Computed values

We ran DFT-r2SCAN on C8MoSi3V4 (P3m1) and found that its near-Fermi-level density of states (DOS, window half-width ≈ 0.4 eV) is 0.496 states/eV per atom.
We ran MS-B86bl on Au3BaGe (I4mm) (remark: doubtful: it includes the strain energy of another functional's geometry) and found that its enthalpy of formation is -0.56 eV atom⁻¹.
We ran HSE06+D3 on C28H24N2O4S4 (P-1) and found that its cell parameter a is 4.773 Å, its lattice parameter b is 11.04 Å, its c-axis length is 12.81 Å, its D_calc is 1.502 g/cm3 and its mean nearest-neighbour (NN) spacing is 1.200 Å.
When Cd6SSe2Te3 (Pmm2) is calculated with DFT-HSE06, the calculated band gap E_g is 1.42 eV.